Formula & Symmetry & Case & Functional & Result \\
\hline
CdHg3ZnTe5 & Cm & neutral Te vacancy (site 4 of 5), 30-atom cell & r2SCAN & average nearest-neighbor outward relaxation at the defect site 0.079 Å; maximum host-atom displacement Δr$_{max}$ 1.074 Å \\
WP2 & Cmc21 & Al substituting for W, 1 in 12 & HSE06 & DOS near E$_F$ (about ±0.4 eV) 0.139 states/eV per atom \\
MnCoPt2Ni2 & P2/m & (001) surface, 12.7 Å film & HSE06 & total magnetic moment per atom 1.47 μB/atom \\
Ni$_5$In intermetallic & Cmmm & (100) facet, 3.6 Å slab & AM05 & work function Φ 4.44 eV \\